First-principles data

solid Ga(C13H25N2)(C4H9)2 (C13H25N2 has SMILES CC(=CC(C)=NC(C)(C)C)[N-]C(C)(C)C, C4H9 has SMILES [CH2-]C(C)C), molecular crystal, space group P21/c, 4 formula units per primitive cell, hypothetical packing copied from the Al analogue / r2SCAN-D4//rev-vdW-DF2 (remark: the same calculation in rev-vdW-DF2 missed its lab check on differences between like compounds) / ΔE_sub (static, no vibrations): 119.6 kJ mol⁻¹ / Δ_subH at 298 K (approximated by static Δ_subE − 2RT): 114.6 kJ mol⁻¹ / static sublimation energy (D4 dispersion term only): 85.5 kJ mol⁻¹
solid Gd(C10H10F7O2)3(bipy) (C10H10F7O2 has SMILES CC(C)(C)C(=O)C=C([O-])C(F)(F)C(F)(F)C(F)(F)F), molecular crystal, space group P21/c, 4 formula units per primitive cell, hypothetical packing copied from the Dy analogue / r2SCAN-D4//rev-vdW-DF2 (remark: the same calculation in rev-vdW-DF2 missed its lab check on differences between like compounds) / ΔE_sub (static, no vibrations): 177.7 kJ mol⁻¹ / Δ_subH at 298 K (approximated by static Δ_subE − 2RT): 172.7 kJ mol⁻¹ / static sublimation energy (D4 dispersion term only): 118.6 kJ mol⁻¹
the sublimation CdBr2(s) → CdBr2(g), layered structure, space group P63mc, 2 formula units per primitive cell / rev-vdW-DF2 (remark: this method missed its lab check on differences between like compounds; this functional's sublimation energies depend on the pseudopotentials) / ΔE_sub (static, no vibrations): 153.2 kJ mol⁻¹ / ΔH_subl at T = 298 K: 149.7 kJ mol⁻¹
sublimation 1/2 Ba2(C9H19N4)4(s) → BaC18H38N8(g) (C9H19N4 has SMILES CC(=CC(C)=NN(C)C)[N-]N(C)C), molecular crystal, space group P-1, 1 formula unit per primitive cell / rev-vdW-DF2 (remark: this method missed its lab check on differences between like compounds; this functional's sublimation energies depend on the pseudopotentials) / ΔE_sub (static, no vibrations): 192.6 kJ mol⁻¹ / ΔH_subl at T = 298 K: 186.0 kJ mol⁻¹
Os₃(CO)₁₀H₂(s), molecular crystal, space group P-1, 2 formula units per primitive cell / PBE0-D4//rev-vdW-DF2 (remark: the same calculation in rev-vdW-DF2 missed its lab check on differences between like compounds) / ΔE_sub (static, no vibrations): 112.5 kJ mol⁻¹ / ΔH_subl at T = 298 K: 107.5 kJ mol⁻¹ / static sublimation energy (D4 dispersion term only): 127.4 kJ mol⁻¹
solid Mn(tmeda)(C4H14NSi2)2 (C4H14NSi2 has SMILES C[SiH](C)[N-][SiH](C)C), molecular crystal, space group P21/c, 4 formula units per primitive cell / PBE0-D4//rev-vdW-DF2 (remark: the same calculation in rev-vdW-DF2 missed its lab check on differences between like compounds) / ΔE_sub (static, no vibrations): 126.2 kJ mol⁻¹ / Δ_subH at 298 K (approximated by static Δ_subE − 2RT): 121.2 kJ mol⁻¹ / static sublimation energy (D4 dispersion term only): 132.9 kJ mol⁻¹
sublimation Zn2(C7H14NS2)4(s) → Zn2(C7H14NS2)4(g) (C7H14NS2 has SMILES CCCCN(CC)C(=S)[S-]), molecular crystal, space group Pbca, 4 formula units per primitive cell, an ordered model of a disordered crystal / r2SCAN-D4//rev-vdW-DF2 (remark: the same calculation in rev-vdW-DF2 missed its lab check on differences between like compounds) / ΔE_sub (static, no vibrations): 241.3 kJ mol⁻¹ / Δ_subH at 298 K (approximated by static Δ_subE − 2RT): 236.3 kJ mol⁻¹ / static sublimation energy (D4 dispersion term only): 148.4 kJ mol⁻¹
solid Cr(C9H12O3)(CO)3 (C9H12O3 has SMILES COc1cc(OC)cc(OC)c1), molecular crystal, space group R3c, 2 formula units per primitive cell / r2SCAN-D4//rev-vdW-DF2 (remark: the same calculation in rev-vdW-DF2 missed its lab check on differences between like compounds) / ΔE_sub (static, no vibrations): 130.6 kJ mol⁻¹ / ΔH_subl at T = 298 K: 123.8 kJ mol⁻¹ / static sublimation energy (D4 dispersion term only): 63.0 kJ mol⁻¹
solid Sc(C12H24N3)3 (C12H24N3 has SMILES CC(C)N=C([N-]C(C)C)N1CCCCC1), molecular crystal, space group P-1, 2 formula units per primitive cell, hypothetical packing copied from the Ce analogue / rev-vdW-DF2 (remark: this method missed its lab check on differences between like compounds; this functional's sublimation energies depend on the pseudopotentials) / ΔE_sub (static, no vibrations): 178.4 kJ mol⁻¹ / Δ_subH at 298 K (approximated by static Δ_subE − 2RT): 173.4 kJ mol⁻¹ / static sublimation energy without molecular relaxation: 190.6 kJ mol⁻¹ / molecular relaxation energy (gas-phase minimum minus isolated molecule at its crystal geometry): -12.2 kJ mol⁻¹
solid Mg(thf)(C5H5)2, molecular crystal, space group C2/c, 2 formula units per primitive cell / r2SCAN+rVV10//rev-vdW-DF2 (remark: the same calculation in rev-vdW-DF2 missed its lab check on differences between like compounds) / ΔE_sub (static, no vibrations): 141.7 kJ mol⁻¹ / ΔH_subl at T = 298 K: 134.7 kJ mol⁻¹
solid Ti(C9H16NO2)2(NEt2)2 (C9H16NO2 has SMILES COCCCN=C(C)C=C(C)[O-]), molecular crystal, space group C2/c, 2 formula units per primitive cell, hypothetical packing copied from the Zr analogue / r2SCAN-D4//rev-vdW-DF2 (remark: the same calculation in rev-vdW-DF2 missed its lab check on differences between like compounds) / ΔE_sub (static, no vibrations): 141.8 kJ mol⁻¹ / Δ_subH at 298 K (approximated by static Δ_subE − 2RT): 136.8 kJ mol⁻¹ / static sublimation energy (D4 dispersion term only): 101.9 kJ mol⁻¹
solid La(C5HMe4)3 (C5HMe4 has SMILES Cc1c(C)c(C)[cH-]c1C), molecular crystal, space group R-3, 2 formula units per primitive cell, hypothetical packing copied from the Ce analogue / r2SCAN+rVV10//rev-vdW-DF2 (remark: the same calculation in rev-vdW-DF2 missed its lab check on differences between like compounds) / ΔE_sub (static, no vibrations): 160.1 kJ mol⁻¹ / ΔH_subl at T = 298 K: 156.1 kJ mol⁻¹
solid Hf(C8H16NO)4 (C8H16NO has SMILES CC(C)N=C([O-])C(C)(C)C), molecular crystal, space group Cc, 2 formula units per primitive cell, hypothetical packing copied from the Zr analogue / r2SCAN-D4//rev-vdW-DF2 (remark: the same calculation in rev-vdW-DF2 missed its lab check on differences between like compounds) / ΔE_sub (static, no vibrations): 135.3 kJ mol⁻¹ / ΔH_subl at T = 298 K: 131.8 kJ mol⁻¹ / static sublimation energy (D4 dispersion term only): 104.3 kJ mol⁻¹
solid Al(C5H15N2Si)3 (C5H15N2Si has SMILES CN(C)[N-][Si](C)(C)C), molecular crystal, space group P-1, 4 formula units per primitive cell, hypothetical packing copied from the In analogue / r2SCAN-D4//rev-vdW-DF2 (remark: the same calculation in rev-vdW-DF2 missed its lab check on differences between like compounds) / ΔE_sub (static, no vibrations): 114.7 kJ mol⁻¹ / Δ_subH at 298 K (approximated by static Δ_subE − 2RT): 109.8 kJ mol⁻¹ / static sublimation energy (D4 dispersion term only): 83.3 kJ mol⁻¹
solid Fe(C14H14O2) (C14H14O2 has SMILES c1cc2[c-](c1)COCc1ccc[c-]1COC2), molecular crystal, space group P21/c, 8 formula units per primitive cell / r2SCAN-D4//rev-vdW-DF2 (remark: the same calculation in rev-vdW-DF2 missed its lab check on differences between like compounds) / ΔE_sub (static, no vibrations): 100.6 kJ mol⁻¹ / Δ_subH at 298 K (approximated by static Δ_subE − 2RT): 95.6 kJ mol⁻¹ / static sublimation energy (D4 dispersion term only): 62.4 kJ mol⁻¹
solid Mo(C5H8N2)(CO)5 (C5H8N2 has SMILES Cn1[c-][n+](C)cc1), molecular crystal, space group Cc, 4 formula units per primitive cell, hypothetical packing copied from the Cr analogue / r2SCAN-D4//rev-vdW-DF2 (remark: the same calculation in rev-vdW-DF2 missed its lab check on differences between like compounds) / ΔE_sub (static, no vibrations): 106.9 kJ mol⁻¹ / ΔH_subl at T = 298 K: 101.4 kJ mol⁻¹ / static sublimation energy (D4 dispersion term only): 59.6 kJ mol⁻¹
solid Sr(diglyme)(C2H12B2N)2 (C2H12B2N has SMILES [BH3-][N+]([BH3-])(C)C), molecular crystal, space group Pnma, 4 formula units per primitive cell, hypothetical packing copied from the Ca analogue / rev-vdW-DF2 (remark: this method missed its lab check on differences between like compounds; this functional's sublimation energies depend on the pseudopotentials) / ΔE_sub (static, no vibrations): 151.3 kJ mol⁻¹ / Δ_subH at 298 K (approximated by static Δ_subE − 2RT): 146.4 kJ mol⁻¹ / static sublimation energy without molecular relaxation: 160.0 kJ mol⁻¹ / molecular relaxation energy (gas-phase minimum minus isolated molecule at its crystal geometry): -8.7 kJ mol⁻¹
sublimation 1/2 Al2(C8H18As)2(Et)4(s) → AlAsC12H28(g) (C8H18As has SMILES CC(C)(C)[As-]C(C)(C)C), molecular crystal, space group P2/c, 2 formula units per primitive cell, hypothetical packing copied from the In analogue / PBE0-D4//rev-vdW-DF2 (remark: the same calculation in rev-vdW-DF2 missed its lab check on differences between like compounds) / ΔE_sub (static, no vibrations): 175.7 kJ mol⁻¹ / Δ_subH at 298 K (approximated by static Δ_subE − 2RT): 170.7 kJ mol⁻¹
solid Co(C19H29Si) (C19H29Si has SMILES CC1=C(C)C(C[Si]([c-]2cccc2)(C(C)C)C(C)C)=C1C), molecular crystal, space group P21/c, 4 formula units per primitive cell / r2SCAN+rVV10//rev-vdW-DF2 (remark: the same calculation in rev-vdW-DF2 missed its lab check on differences between like compounds) / ΔE_sub (static, no vibrations): 122.0 kJ mol⁻¹ / Δ_subH at 298 K (approximated by static Δ_subE − 2RT): 117.1 kJ mol⁻¹